{"compound": "silicon diphosphate", "space_group": "P2_1/c", "method": "r2SCAN", "static dielectric constant κ": 8.1}